r2SCAN with HSE06 band edges run on rhombohedral YOF, cobalt-for-yttrium substitution (Co_Y) (remark: such peaks were too low in GaN; this method missed its lab check on levels) finished: photoluminescence peak energy for radiative recombination of a conduction-band electron with the defect in charge state 0 = 2.45 eV